DFT results

PBEsol predicts that Al2Zr2O7 [C2/m] (at 12 GPa) has a hole mass (harmonic mean over directions) of 1.568 m_e.

PBE predicts that monoclinic Li₂CO₃ (remark: doubtful) has a hole mass (harmonic mean over directions) of 5.385 m_e.

AM05 gives NaInRe2O8 [I-4] a hole mass (harmonic mean over directions) of 1.781 m_e.

PBE gives GeSiO4 [C2221] (+2.4% shear strain between [010] and [100]) (remark: doubtful) a hole mass (harmonic mean over directions) of 2.683 m_e.

vdW-DF2 gives Ti₂ZrBa₃O₉ [#99] (pressure: 10 GPa) a hole mass (harmonic mean over directions) of 1.234 m_e.

PBE predicts that ZrSi₅N₈ [#6] has a hole mass (harmonic mean over directions) of 1.205 m_e.

LDA predicts that Cs2Nb2I3Br3 [Amm2] (remark: doubtful) has a hole mass (harmonic mean over directions) of 1.183 m_e.

LDA gives soda niter (NaNO₃) (pressure: 2 GPa) (remark: doubtful) a hole mass (harmonic mean over directions) of 6.223 m_e.